According to PBEsol ΔSCF on r²SCAN+rVV10 geometries, a surface Ni atom (bonded to H, 6 Al and 4 Ni; 0.1 Å below the adsorbate-free surface's top heavy atom; one of 2 alike) beside reacted H2Se (split into Se (on Al and Ni) and 2 × H (on Ni)) on clean NiAl(110) slab (θ = 1.08 nm⁻²) (remark: its lab check passed, but had no case like this; other products may be lower) has an EB(Ni 2p3/2) (EF = 0, calibrated to one experimental line) of 852.72 eV and a ΔBE(Ni 2p3/2) vs. the substrate peak of -0.15 eV.

According to RPBE ΔSCF on r²SCAN+rVV10 geometries, a surface Ni atom (bonded to H and 4 Si, and to Si of the adsorbate; 0.2 Å above the adsorbate-free surface's top heavy atom) beside reacted trisilylamine (split into H7NSi3 (on Ni and Si), H (on Si) and H (on Ni)) on bare NiSi (010) substrate (Pnma axes, b < a, c) (θ = 0.89 nm⁻²) (remark: its lab check passed, but had no case like this; the thin slab distorts; the surface is metastable, as it has a lower form; its calibration, in a metal, may not carry over; other products may be lower) has an EB(Ni 2p3/2) (EF = 0, calibrated to one experimental line) of 853.76 eV.